Computed values

We ran r²SCAN on Cu2InBSe4 (I-4) and found that its number of electrons in occupied 3d states per Cu atom is 9.8, its mean energy of the filled copper 3d states measured from the valence band edge is -1.80 eV, its number of electrons in occupied 5s states per In atom is 1.1, its mean energy of the filled indium 5s states measured from the valence band edge is -6.70 eV, its number of electrons in occupied 5p states per In atom is 1.6 and its number of electrons in occupied 2p states per B atom is 2.3.

We ran r2SCAN+rVV10 on C5H11F3N2 (P-1) and found that its number of electrons in occupied 2p states per C atom is 2.9, its mean energy of the filled carbon 2p states measured from the valence band edge is -4.72 eV, its number of electrons in occupied 1s states per H atom is 0.6, its mean energy of the filled hydrogen 1s states measured from the valence band edge is -5.66 eV, its number of electrons in occupied 2p states per N atom is 3.1 and its mean energy of the filled nitrogen 2p states measured from the valence band edge is -5.72 eV.

When Pt$_{2}$Cu$_{5}$Zn (No. 55) is calculated with r²SCAN, the number of electrons in occupied 5d states per Pt atom is 9.3, the occupied Pt 5d band center relative to the Fermi level is -3.34 eV, the number of electrons in occupied 3d states per Cu atom is 9.8, the occupied Cu 3d band center relative to the Fermi level is -2.63 eV, the number of electrons in occupied 3d states per Zn atom is 10 and the occupied Zn 3d band center relative to the Fermi level is -7.42 eV.

When SrAgAl$_{2}$ (No. 160) is calculated with r²SCAN, the number of electrons in occupied 4d states per Ag atom is 9.7, the occupied Ag 4d band center relative to the Fermi level is -5.83 eV, the number of electrons in occupied 3p states per Al atom is 2.7 and the occupied Al 3p band center relative to the Fermi level is -2.56 eV.